B2 CoFe (Pm-3m)
functional: WC
density of states within about 0.2 eV of the Fermi energy: 0.821 states/eV per atom
mean carrier speed at the Fermi energy: 3.666 10⁵ m/s
spin polarisation in the vicinity of the Fermi level: -61.71 %
largest atomic spin magnetic moment: 2.724 Bohr magnetons
experimental value: ordered moment 2.8 μB (for Fe, ordered alloy, approximate, neutron diffraction and magnetization)

InBNAs (R3m, no. 160)
functional: DFT (PBEsol)
density of states within about 0.2 eV of the Fermi energy: 0.040 states/eV per atom